Calculated properties

Crystal	Space group	Functional	PBEsol frequency of the lowest zone-center optical mode (imaginary given as negative) [1/cm]	Highest Γ-point phonon frequency without LO-TO splitting (PBEsol) [1/cm]	PBEsol frequency of the softest cell-doubling mode (negative values denote imaginary modes) [1/cm]	Most negative imaginary-mode wavenumber calculated with the PBEsol functional (0 if none) [1/cm]	Maximum phonon frequency (PBEsol) [1/cm]	Average phonon frequency (PBEsol) [1/cm]
ordered K0.5Na0.5N3	C2/m	PBEsol, harmonic	24	2229	17	0	2230	486
TiSiSe	P4/nmm	PBEsol, harmonic	137	405	82	0	457	244
cesium barium arsenide CsBaAs	F-43m	PBEsol, harmonic	66	112	33	0	136	74
ThS (thorium monosulfide)	Fm-3m	PBEsol, harmonic	293	293	71	0	318	194
barium gold phosphide BaAuP	P63/mmc	PBEsol, harmonic	57	213	35	0	290	125